First-principles data

Formula	Case	Functional	Shortest bond from adsorbate Al to surface Ni [Å]	Shortest bond from adsorbate Al to surface Al [Å]	Al-C bond length within the adsorbate [Å]	Longest C-H bond length within the adsorbate [Å]
Al(CH3)2 coadsorbed with a pre-existing acetylacetonate adlayer (2.4 acac per nm²) on an Al/Ni-terminated NiAl(110) slab	1.64 nm² cell, acac: acetylacetonate	rev-vdW-DF2	2.53	2.92	1.99	1.11